{"compound": "Hf2 N1 Pb2", "space_group": "No. 164", "method": "r²SCAN", "E_f [eV/atom]": -0.77}
{"compound": "Al1 Cd2 Li1 Mg4 Te8", "space_group": "No. 119", "method": "r2SCAN+rVV10", "magnetic moment per atom [μB/atom]": 0.00}
{"compound": "ordered In₀.₅Ga₀.₅As", "space_group": "No. 26", "method": "r2SCAN with spin-orbit coupling", "overall proportion of VBM spin polarization along one axis from r2SCAN [%]": 79, "r²SCAN spin-splitting energy ΔE at the CBM [meV]": 0.000, "r2SCAN k-linear spin-splitting coefficient at the CBM [eV Å]": 0.32, "proportion of Rashba-type spin texture at the CB edge calculated with r²SCAN [%]": 97, "single-axis share of the spin texture at the conduction band minimum in r²SCAN [%]": 68, "r²SCAN-calculated overall uniaxial share of spin polarisation at the conduction band edge [%]": 67}
{"compound": "Ca4 Mg2 O4 Ru1", "space_group": "No. 139", "method": "r2SCAN+rVV10", "E_surf for the lowest-energy termination of the most easily formed face [J m⁻²]": 0.91, "work function Φ for the most stable facet and termination [eV]": 1.24}